Hf6Sn2O in P4/mnc was studied in r2SCAN, where its formation energy equals -0.75 eV per atom.
Within the Boltzmann equation for a metal (r²SCAN, scaled by Ziman's formula, with PBEsol's spin-orbit correction), Zr2Be2Hg in #127 is found to have a phonon-limited resistivity at 77 K by Ziman's formula in r2SCAN, with any correction for spin-orbit coupling of 7.90 μΩ cm.
Within r2SCAN, HfZr9In2 in #47 is found to have a bulk modulus of 97 GPa.
AgAsO2 in #61 was studied in r2SCAN, where its density equals 5.26 g/cm³, its energy above competing phases equals 69 meV/atom and its cohesive energy equals 3.72 eV/atom.